Simulation summary

wurtzite AlN (space group P63mc), Si on N's site, charge +1, 2 unpaired electrons, no free-carrier scattering, 1e20 defects/cm³
functional: PBEsol (partly with r2SCAN force constants) + T-matrix and Boltzmann transport
remark: the same calculation in r2SCAN missed its lab check on dopants that give free carriers; the defect's scattering is probably a little low; leaves out scattering by the defect's spin or reorientation; from a small supercell, whose images affect the defect strongly; sensitive to a small gap between the defect's levels
in-plane (⊥ c) lattice thermal conductivity at 300 K: 66.6 W m⁻¹ K⁻¹
κph(300 K) along c: 77.5 W m⁻¹ K⁻¹

bare Pt(111) surface, C atom (in C11H10Co2O5; bonded to O and Co; C-O 1.14 Å, C-Co 1.72 Å) of the adsorbed product of the step CCTBA → CO* + C11H10Co2O5* (CCTBA dissociates at its Co-C bond), surface coverage 0.94 nm⁻²
functional: r2SCAN+rVV10
remark: the program warned about the relaxation's electronic state; the product may have lower forms
perpendicular height above the outermost heavy atom of the adsorbate-free substrate: 3.7 Å